First-principles data

Off-center H on Ni's site in orthorhombic Ni2Si (space group Pnma) (4c Ni position, closest atom Si at 2.32 Å) was studied in PBEsol + defect scattering theory (remark: not checked against measurements), where its isotropic average of the dilute-limit defect resistivity per at.% equals 11.2 μΩ cm per at.%.
Within transition-state theory on rev-vdW-DF2//r2SCAN+rVV10, the reaction [C6H5N]H* + MoCp2H2 → [C6H5N]MoH(C5H5)2* + H2 (MoCp2H2 = bis(cyclopentadienyl)dihydridomolybdenum) at a full inhibitor layer of aniline (bound by aniline + OH* → C6H6N* + H2O; 4.5 per nm²) on amorphous Al2O3 surface bearing 7.2 OH groups per nm² (cell footprint 1.11 nm², gas pressure set to 10 Pa) (remark: not checked against measurements; from a constrained structure, not a true saddle; one patch of a glass that a learned potential made; the final products' energy is unknown; the slab has a lower form; with estimated vibrations) is found to have a base-10 logarithm of the per-site net rate in s⁻¹ at 150 °C, assuming no competing reactions of -71.7, a base-10 logarithm of the per-site net rate in s⁻¹ at 250 °C, assuming no competing reactions of -58.2 and a base-10 logarithm of the per-site net rate in s⁻¹ at 350 °C, assuming no competing reactions of -49.0.
a two-atom system of uncharged He and Se in free space (ΔE = E_pair − ΣE_atom, lowest electronic state identified) was studied in scalar-relativistic PBE0 (remark: not checked against measurements), where its pair potential V(r) at r = 2.2 Å equals 0.358 eV, its pair potential V(r) at r = 2.4 Å equals 0.178 eV, its pair potential V(r) at r = 2.6 Å equals 0.085 eV and its pair potential V(r) at r = 2.8 Å equals 0.038 eV.
An In atom (neighbours O at 2.13, 2.15, 2.18, 2.18 and 2.36 Å; H at 1.94 Å; nearest metal In at 3.28 Å; 1.94 Å from the defect) at an O vacancy holding one H (charge +1; as H on metal; the missing O was bonded to 4 In; nearest metals In at 2.0 Å, In at 2.1 Å, In at 2.4 Å, In at 2.4 Å and In at 3.7 Å) in amorphous-phase In2O3 was studied in DFT (r2SCAN) (remark: such values missed their lab check, which had only other elements; a learned potential made the glass), where its ¹¹⁵In nuclear quadrupole coupling constant (C_Q) equals -125 MHz and its quadrupole asymmetry parameter η equals 0.47.